Simulation summary

Compound	Space group	Functional	Result
Ni8PdP2	#2	r²SCAN	mean Bader basin volume (Ni) 10.4 Å³; mean Bader basin volume (Pd) 15.5 Å³; mean Bader basin volume (P) 12.1 Å³
C4H6HgN8	#88	r2SCAN+rVV10	density 3.00 g/cm³
Na2Ag3OsO6	C2/m	HSE06	computed band gap 1.13 eV
Tl2ReCl6	#225	r2SCAN+rVV10	nearest neighbours (Re–Cl) 2.36 Å; nearest neighbours (Tl–Cl) 3.44 Å
ScPd2ZnGa2	#164	r²SCAN	states at the Fermi level per eV per atom of its element (Sc 3d) 0.94; states at the Fermi level per eV per atom of its element (Pd 4d) 0.25; states at the Fermi level per eV per atom of its element (Zn 3d) 0.013; states at the Fermi level per eV per atom of its element (Ga 4s) 0.059; states at the Fermi level per eV per atom of its element (Ga 4p) 0.44
V6MnNi	Pm-3	r2SCAN with spin–orbit coupling	orbital moments (spins along a, V) -0.004 μB; orbital moments (spins along a, Mn) 0.003 μB; orbital moments (spins along a, Ni) 0.004 μB
PdC6N4H8Cl2	#2	r2SCAN with spin–orbit coupling	valence spin splitting 0.00 meV; valence spin splitting coefficient α 0.00 eV Å; conduction spin splitting 0.00 meV; conduction spin splitting coefficient α 0.00 eV Å
CaCuScTe3	#63	r2SCAN+rVV10	hydrostatic bulk modulus 48.2 GPa